Calculated properties

When ZrSiO4 [I41/amd] (+3% biaxial strain in the (110) plane) is calculated with rigid-ion Morse (force field), the strain energy per atom is 20.18 meV atom⁻¹ and the average in-plane stress (tensile positive) is 9.502 GPa.